r²SCAN gives NdBC (space group P212121) a second-order elastic constant C11 of 206 GPa, a second-order elastic constant C12 of 63.6 GPa, a second-order elastic constant C13 of 60.5 GPa, a second-order elastic constant C22 of 222 GPa, a second-order elastic constant C23 of 47.2 GPa and a second-order elastic constant C33 of 256 GPa.

r²SCAN gives CsTlHg2F8 (space group P2/m) an enthalpy of formation of -1.95 eV atom⁻¹.